Simulation summary

Crystal	System	Functional	Remark	Electron affinity (from the bulk band edge, mean of both faces) [eV]
a free-standing (101) film of 12 cation layers cut from monoclinic (P21/c) HfO2	bare	one-shot HSE06 on r2SCAN+rVV10 orbitals and geometries	not checked against measurements; the k-mesh can miss a band edge	1.25
vacuum-separated Hf₀.₅Zr₀.₅O₂ (110) slab containing 6 cation planes and constructed from the tetragonal structure (space group P42/nmc)	indices defined for lattice constants 3.6, 3.6, 5.2 Å, hafnium and zirconium occupying alternate planes, nothing adsorbed	HSE06 on r2SCAN+rVV10 geometries	not checked against measurements; it may have no barrier to the lower form; only metastable; the k-mesh can miss a band edge	2.96
substrate-free ZrO₂ film with a thickness of 12 cation layers, cut parallel to the (110) plane of the polar Pca21 crystal	without surface passivation, polar axis along [001]	r2SCAN+rVV10	not checked against measurements; the k-mesh can miss a band edge	1.73